* rhombohedral HgSnCO (11-20) surface (R3m), 10.9 Å thick: WC ionization potential 5.02 eV
* Cu2S, (001) thin film, approximately 8 Å thick: r2SCAN ionization potential 4.66 eV
* BiSb3Te6, neutral vacancy on the Te sublattice (site 5 of 6) in a sheet, supercell size: 20 atoms: LAK (remark: doubtful) ionization potential 4.72 eV
* B2NP (R3m), (11-20) surface, 7.2 Å film: rSCAN ionization potential 5.26 eV